When orthorhombic SrVO3Cl [Pnma] (at a temperature of 600 K) is calculated with r²SCAN, the ω at 50% κ_ph accumulation (100 nm grains) is 157 cm^-1 and the ω at 90% κ_ph accumulation (100 nm grains) is 561 cm^-1.
We ran r²SCAN on orthorhombic Ni-Ir compound NiIr2 [Immm] and found that its pressure shift rate of the highest-frequency vibrational mode is 2.1 cm-1/GPa, its Grüneisen parameter of the highest-frequency mode is 3.13, its lowest mode gamma of vibrations at 50 cm-1 or higher is 1.9 and its K is 328 GPa.